Computed values

## trigonal SiGe in P3m1, No. 156, at 1.5 GPa
PET-OMAD-S (machine-learned potential) results
lowest zone-center optical phonon frequency (negative if imaginary): 53.35 cm⁻¹

## orthorhombic Al$_{3}$AsSb$_{2}$ in Imm2, No. 44
PBEsol results
bulk modulus B$_{0}$: 59 GPa

## orthorhombic SrCaCdAsSb in Cmc2$_{1}$, No. 36, -2% uniaxial strain along [100]
r²SCAN results
volume: 29.4 Å3/atom

## rhombohedral Ga$_{2}$Sc$_{3}$N$_{5}$ in R3m, No. 160, on the lattice of Ga2Al3N5
rMS-RPBEl results
calculated bandgap: 3.09 eV

## orthorhombic Mo$_{5}$Pt in Cmmm, No. 65
PBEsol results
calculated bandgap: 0.00 eV

## monoclinic Ag$_{2}$CdGeSeTe$_{3}$ in Cm, No. 8
PBEsol results
remark: without LO-TO splitting
top zone-centre optical mode: 235 cm⁻¹

## Sn4Ge7Si in P3m1
PBEsol results
enthalpy of formation: 0.10 eV atom⁻¹

## orthorhombic CoGe$_{2}$ in Cmce, No. 64
r2SCAN+rVV10 results
average DOS within approximately ±0.4 eV of the Fermi level: 0.381 states/eV per atom

## monoclinic Bi$_{3}$SbSSeTe$_{4}$ in Cm, No. 8
rVV10 results
volume: 32.9 Å3/atom

## CuAu-type NiPt
r²SCAN results
a-axis length: 2.708 Å
c-axis lattice parameter: 3.575 Å
volumetric mass density: 16.07 g/cc
mean NN distance: 2.620 Å
mean nearest-neighbour (NN) distance of nickel for a coordination number of 12: 2.649 Å

## tetragonal Ba$_{3}$STe$_{2}$ in I4/mmm, No. 139
PBEsol results
static k value: 21.6

## tetragonal Pt$_{4}$Pd$_{6}$LiNi in I4/mmm, No. 139
r²SCAN results
average DOS within approximately ±0.4 eV of the Fermi level: 1.067 states/eV per atom
near-E$_{F}$ spin polarization: -27.46 %
maximum spin magnetic moment on a single atom: 1.135 Bohr magnetons

## monoclinic HfZr$_{2}$S$_{2}$Se$_{2}$Te$_{2}$ in Cm, No. 8, -1.2% biaxial strain in the (001) plane
HLE17 results
average DOS within approximately ±0.2 eV of the Fermi level: 0.136 states/eV per atom

## monoclinic BaNbP$_{2}$O$_{8}$ in C2/m, No. 12, +2.25% uniaxial strain along [100]
MACE-MPA-0 (machine-learned potential) results
remark: without LO-TO splitting
top zone-centre optical mode: 1107 cm⁻¹

## orthorhombic Mg$_{2}$LaZnHg in Cmcm, No. 63
PBEsol results
volume: 23.5 Å3/atom

## cubic Ba$_{2}$TlVO$_{6}$ in Fm-3m, No. 225
HSE06 results
volumetric mass density: 7.532 g/cc
mean NN distance: 2.116 Å
a-axis length: 8.203 Å
mean V-site bond distance (CN = 6): 1.875 Å

## tetragonal Y$_{2}$HfIn$_{3}$ in P4/mmm, No. 123, on the lattice of Sc2HfIn3
HSE06 results
average DOS within approximately ±0.2 eV of the Fermi level: 0.630 states/eV per atom

## orthorhombic TiGaSi in Cmcm, No. 63, +2.4% biaxial strain in the (001) plane
HISS results
calculated bandgap: 0.00 eV

## orthorhombic VGe$_{3}$S$_{8}$ in Immm, No. 71
MACE-MPA-0 (machine-learned potential) results
remark: not the ground state
enthalpy of formation: -0.18 eV atom⁻¹

## tetragonal ScSi$_{2}$NbO$_{8}$ in I-4m2, No. 119
PBEsol results
θ$_{D}$ from elastic constants: 759.7 K

## rhombohedral CsAlC$_{2}$O$_{6}$ in R-3, No. 148
SevenNet-0 (machine-learned potential) results
volume: 13.8 Å3/atom

## tetragonal Nb$_{4}$Co$_{4}$Ga$_{2}$BiSb in I-4, No. 82
DD-r2SCANH results
calculated bandgap: 1.24 eV

## YLaAgCu in F-43m
PBEsol results
bulk modulus B$_{0}$: 67 GPa

## rhombohedral Os$_{3}$RuSe$_{8}$ in R-3, No. 148
PET-OMAD-S (machine-learned potential) results
S-wave velocity of the polycrystalline material: 3.095 km s⁻¹
θ$_{D}$ from elastic constants: 394.4 K